Calculated properties

Within r²SCAN+rVV10 on rescaled r²SCAN geometries, B trapped at a vacancy of C in TiC (space group Fm-3m) (nearest neighbors of B: 6 Ti) (remark: not checked against measurements) is found to have a binding energy E_b between the vacancy and the B interstitial (zero-point vibrations omitted, positive if binding is favourable) of 1.57 eV and a trapping energy of interstitial boron at the vacancy (positive if trapping is favourable, including r2SCAN zero-point energy) of 1.59 eV. Within RPBE on rescaled r²SCAN geometries, B trapped at a vacancy of Ni in Ni3Si (space group Pm-3m) (B with 8 Ni and 4 Si neighbors) (remark: not checked against measurements) is found to have a binding energy E_b between the vacancy and the B interstitial (zero-point vibrations omitted, positive if binding is favourable) of 1.17 eV and a trapping energy of interstitial boron at the vacancy (positive if trapping is favourable, including r2SCAN zero-point energy) of 1.26 eV. Within RPBE on rescaled r²SCAN geometries, B trapped at a vacancy of Ti in TiAl (space group P4/mmm) (B next to 4 Ti and 8 Al) (remark: not checked against measurements; run without spin, though r2SCAN would give the crystal moments) is found to have a binding energy E_b between the vacancy and the B interstitial (zero-point vibrations omitted, positive if binding is favourable) of 0.13 eV. B trapped at a vacancy in Pt (space group Fm-3m) (B next to 5 Pt) was studied in RPBE on rescaled r²SCAN geometries (remark: not checked against measurements; run without spin, though r2SCAN would give the crystal moments), where its binding energy E_b between the vacancy and the B interstitial (zero-point vibrations omitted, positive if binding is favourable) equals 0.13 eV and its trapping energy of interstitial boron at the vacancy (positive if trapping is favourable, including r2SCAN zero-point energy) equals 0.14 eV. Within r2SCAN meta-GGA, B trapped at a vacancy of Co in CoAl (space group Pm-3m) (B with 8 Al and 6 Co neighbors) (remark: not checked against measurements; run without spin, though r2SCAN would give the crystal moments) is found to have a binding energy E_b between the vacancy and the B interstitial (zero-point vibrations omitted, positive if binding is favourable) of 1.46 eV and a ZPE-corrected binding energy of interstitial boron to the vacancy (positive for attraction) of 1.55 eV. B trapped at a vacancy of Ni in NiAl (space group Pm-3m) (B with 8 Al and 6 Ni neighbors) was studied in RPBE on rescaled r²SCAN geometries (remark: not checked against measurements), where its binding energy E_b between the vacancy and the B interstitial (zero-point vibrations omitted, positive if binding is favourable) equals 1.02 eV and its trapping energy of interstitial boron at the vacancy (positive if trapping is favourable, including r2SCAN zero-point energy) equals 1.10 eV. Within r²SCAN+rVV10 on rescaled r²SCAN geometries, B trapped at a vacancy of Al in CuAl2 (space group I4/mcm) (B with 4 Al and 4 Cu neighbors) (remark: not checked against measurements) is found to have a binding energy E_b between the vacancy and the B interstitial (zero-point vibrations omitted, positive if binding is favourable) of 0.61 eV and a trapping energy of interstitial boron at the vacancy (positive if trapping is favourable, including r2SCAN zero-point energy) of 0.63 eV. Within RPBE on rescaled r²SCAN geometries, B trapped at a vacancy of Al in TiAl3 (space group I4/mmm) (energetically preferred site on the aluminum sublattice, boron adjacent to 4 Ti and 8 Al) (remark: not checked against measurements) is found to have a binding energy E_b between the vacancy and the B interstitial (zero-point vibrations omitted, positive if binding is favourable) of 1.54 eV and a trapping energy of interstitial boron at the vacancy (positive if trapping is favourable, including r2SCAN zero-point energy) of 1.61 eV. Within r²SCAN+rVV10 on rescaled r²SCAN geometries, B trapped at a vacancy of Ti in TiSi (space group Pnma) (B next to 3 Si and 6 Ti, host Si displaced off the lattice sites) (remark: not checked against measurements) is found to have a binding energy E_b between the vacancy and the B interstitial (zero-point vibrations omitted, positive if binding is favourable) of 1.20 eV and a trapping energy of interstitial boron at the vacancy (positive if trapping is favourable, including r2SCAN zero-point energy) of 1.22 eV. Within PBEsol on rescaled r²SCAN geometries, B trapped at a vacancy of Ti in TiSi2 (space group Fddd) (B with 4 Si and 2 Ti neighbors) (remark: not checked against measurements) is found to have a binding energy E_b between the vacancy and the B interstitial (zero-point vibrations omitted, positive if binding is favourable) of 0.22 eV and a trapping energy of interstitial boron at the vacancy (positive if trapping is favourable, including r2SCAN zero-point energy) of 0.22 eV.